BaSb<sub>2</sub> [C2/m], (010) surface plane, 12.9 Å thick layer by DFT (PBEsol) -> work function 3.5 eV
Ga [Cmce], (010) surface plane, 15.3 Å thick layer by DFT-LDA -> work function 4.7 eV; vs experiment: Ga (A11, Cmce): work function 4.16 eV (photoelectric)
MgZnO<sub>2</sub> [Cmmm], (100) surface plane, 15.5 Å thick layer by PBE+D3(BJ) -> work function 5.9 eV
Ge<sub>3</sub>C [R3m], (11-20) surface plane, 7.3 Å thick layer by DFT (PBEsol) -> work function 4.3 eV
Fe2Ni, (10-10) film, about 10 Å thick ({211} on the underlying cubic axes), with Mn for the outermost Fe by DFT-LDA -> work function 4.2 eV
Ru<sub>2</sub>PtNi<sub>2</sub>Al<sub>5</sub> [P4/mmm], (110) surface plane, 6.4 Å thick layer by DFT (PBEsol) -> work function 4.8 eV
W [Pm-3n], (111) surface, 4.0 Å film by r2SCAN meta-GGA -> work function 4.6 eV; vs experiment: W (Im-3m): work function 4.35 eV (single crystal, (111) face)
Ni<sub>3</sub>Zn<sub>2</sub>Ga [P4/mmm], (110) surface plane, 7.9 Å thick layer by r2SCAN meta-GGA -> work function 4.7 eV
NbC [P6<sub>3</sub>/mmc], (10-10) surface plane, 12.8 Å thick layer by DFT (PBE) -> work function 3.8 eV; vs experiment: NbC (Fm-3m): work function 4.02 eV (298 K)
PtTe [R-3m], (11-20) surface plane, 4.0 Å thick layer by PW91 -> work function 4.5 eV
Nb<sub>2</sub>MoSi<sub>6</sub> [C222], (001) surface plane, 19.6 Å thick layer by optB86b-vdW -> work function 4.1 eV
θ-TaN [P-6m2], (11-20) surface plane, 5.9 Å thick layer by WC -> work function 4.1 eV; vs experiment: TaN (phase not stated): work function 4.3 eV (film, approximate, gate metal)
IrPd2NiGe2 [P-4m2], (001) surface, 6.4 Å film by r2SCAN meta-GGA -> work function 4.7 eV
CaBi<sub>2</sub> [Cmcm], (001) surface plane, 6.8 Å thick layer by DFT (PBEsol) -> work function 3.9 eV
C11b NbSi<sub>2</sub>, (001) surface plane, 8.2 Å thick layer by DFT (PBEsol) -> work function 4.3 eV; vs experiment: NbSi2 (P6222): work function 4.19 eV (298 K)
TaVP<sub>2</sub> [Imm2], (100) surface plane, 4.8 Å thick layer by DFT (PBE) -> work function 4.6 eV